| Crystal | Case | Functional | Remark | Binding energy (positive if bound) relative to interstitial F 8.6 Å into the Si0.25Ge0.75 (Fermi level at the VBM of Si0.25Ge0.75) [eV] | Binding energy (positive if bound) relative to interstitial F 8.6 Å into the Si0.25Ge0.75 (Fermi level at mid-gap of Si0.25Ge0.75) [eV] | Binding energy (positive if bound) relative to interstitial F 8.6 Å into the Si0.25Ge0.75 (Fermi level at the CBM of Si0.25Ge0.75) [eV] |
|---|---|---|---|---|---|---|
| Ge dangling bond (backed by two Ge and one Si) with added F near the interface of SiO2 on relaxed Si0.25Ge0.75(001) | 0.5 Å from interface 2 on the Si0.25Ge0.75 side | r²SCAN | one site in one model; the site was built around H, so may be tight; a lower structure may be missing; not checked against measurements | 2.02 | 1.55 | 1.07 |